First-principles data

Compound, Space group, Case, Functional, Result
RuSi2, Fm-3m, -, SCAN, density of states within about 0.2 eV of the Fermi energy 0.694 states/eV per atom; average Fermi velocity 6.036 10⁵ m/s
Ir4Cd, R-3m, -0.75% biaxial strain in the (0001) plane, PET-OMat-S (machine-learned potential), V/N 15.2 Å³/atom